Simulation summary

HfW3 (P4/mmm), fixed HfNb3 cell by DFT-r2SCAN → 300 K lattice-scattering resistivity in the basal plane 19.12 μΩ-cm, c-axis ρ_e-ph at room temperature 20.00 μΩ-cm, electron-phonon coupling constant λ 0.779, electron mean free path (EMFP) at room temperature 4.548 nm
Zr3PtAl3Ge2 (P-62m) by mBEEF → DOS within ~0.2 eV of E_F 0.712 states/eV per atom
Zr6PtSb2 (P-62m) by OFR2 → DOS within ~0.4 eV of E_F 0.711 states/eV per atom
YBi3O4Se2 (Amm2), +0.5% isotropic strain within the (001) plane by DFT-r2SCAN → a 5.502 Å, lattice parameter b 5.502 Å, c 12.19 Å, density ρ 8.438 g/cm^3, average nearest-neighbour interatomic distance 2.471 Å, shortest Se–neighbor distance in the first coordination shell 3.203 Å
Ta2VRh (P4/mmm) by optB88-vdW (remark: doubtful: it includes the strain energy of another functional's geometry) → formation enthalpy -0.32 eV/atom
Rb2AuCuSe2 (C2/m) by DFT-PBEsol → mean atomic volume 33.5 Å3/atom
LiY2AuO2Te2 (P-4m2), +1.6% axial strain in the [100] direction by HISS → computed E_g (direct) 2.380 eV, E(ε) − E(0) 1.922 meV atom⁻¹, stress along the uniaxial loading direction (positive for tension) 1.942 GPa
Lu2PbBr2 (R-3m), fixed Lu2PbCl2 cell by r²SCAN+rVV10 → DOS within ~0.2 eV of E_F 0.144 states/eV per atom
InGa5P5Sb (P3m1) by sX-LDA → computed E_g (direct) 0.253 eV
Sc2ZnTiO6 (R-3) by DFT-HSE06 (remark: without LO-TO splitting) → highest-frequency Γ mode without LO–TO splitting 726 cm-1
Ta10VMo (C2/m) by DFT-PBEsol → lowest optical phonon frequency at Γ (imaginary shown as negative) 86.35 cm-1
AuSb2 (gold diantimonide) (Pnnm) by DFT-r2SCAN → formation enthalpy -0.04 eV/atom [expt.: AuSb2 (Pa-3): formation enthalpy = -19.5 kJ/mol (298 K)]
In2Ga2SSe3 (Pm) by r²SCAN+D4 → mean atomic volume 26.4 Å3/atom
Pd9InSb2 (P-3m1) by DFT-HSE06 → DOS within ~0.4 eV of E_F 0.270 states/eV per atom
Zn4SSeTe2 (P3m1) by Stillinger-Weber (force field) → lowest optical phonon frequency at Γ (imaginary shown as negative) 48.79 cm-1
R-niobium(V) oxide by DFT-r2SCAN → static dielectric constant κ 21.7 [expt.: Nb2O5 (amorphous): static permittivity = 40]
SrCa2O3 (Immm) by DFT-PBEsol → transverse sound velocity v_t of the polycrystalline aggregate 2.643 km s⁻¹, Θ_D (elastic) 355.4 K
RbNa2CuS2 (I4/mmm) by MACE-MPA-0 (machine-learned potential) (remark: doubtful: the cell is unstable against strain in DFT) → second-order elastic constant C11 41.44 GPa, second-order elastic constant C12 12.05 GPa, second-order elastic constant C13 20.58 GPa, second-order elastic constant C33 47.97 GPa, second-order elastic constant C44 -7.59 GPa
BaMgCu2Si2 (P-3m1) by DFT-PBEsol (remark: without LO-TO splitting) → highest-frequency Γ mode without LO–TO splitting 301 cm-1
Mg2ZnCd3Se2Te4 (C2) by PET-OMat-S (machine-learned potential) → arithmetic mean of the Voigt and Reuss shear moduli 15.36 GPa, Young's modulus (Voigt–Reuss–Hill average) 40.66 GPa, maximum phonon frequency at Γ (simulation cell) 260.5 cm-1, mixing enthalpy with respect to Imm2 MgZn2SeTe2 and Imm2 MgCd2SeTe2 0.958 meV atom⁻¹, ν_VRH 0.324, polycrystalline longitudinal elastic wave velocity v_l 3.494 km s⁻¹
Sc6YInO12 (R-3), on the lattice of Sc6YGaO12 by DFT-HSE06 → lowest optical phonon frequency at Γ (imaginary shown as negative) 110.6 cm-1
orthorhombic indium vanadate, +0.75% isotropic strain within the (100) plane by DD-r²SCANH → computed E_g 5.90 eV
Li3As (Fm-3m) by DFT-PBEsol → mean phonon thermal conductivity κ_ph at a temperature of 300 K 2.990 W m⁻¹ K⁻¹, Tr(κ_L)/3 at room temperature with zero isotopic mass variance 3.015 W m⁻¹ K⁻¹
Mn2CoIn (F-43m) by optB88-vdW (remark: not the ground state) → mean atomic volume 14.6 Å3/atom
MgZrIrAl (F-43m) by CAM-B3LYP → mean atomic volume 16.4 Å3/atom
Mg3ZnO4 (P4/mmm) by HSE12 → computed E_g (direct) 5.886 eV
CdHg2ZnS4 (I-42m) by DFT-r2SCAN → lowest optical phonon frequency at Γ (imaginary shown as negative) 31.28 cm-1
Mo3N (P-6m2) by DFT-PBEsol → lowest optical phonon frequency at Γ (imaginary shown as negative) 49.65 cm-1
ZnCdGeSiAs4 (I-4) by DFT-PBEsol → computed E_g 0.00 eV
Nb5Cr (Cmmm) by PET-OMat-S (machine-learned potential) → lowest optical phonon frequency at Γ (imaginary shown as negative) 118.3 cm-1
V3C2N (C2/m) by PBEsol+DMFT → maximum long-time d-shell magnetic moment in the paramagnetic phase 0.201 μ_B, largest instantaneous d-shell magnetic moment 1.743 μ_B, quasiparticle mass enhancement 1.276
ZrAuCl6 (P-1), -2% biaxial strain in the (010) plane by r²SCAN+D3(BJ) → lowest optical phonon frequency at Γ (imaginary shown as negative) 58.53 cm-1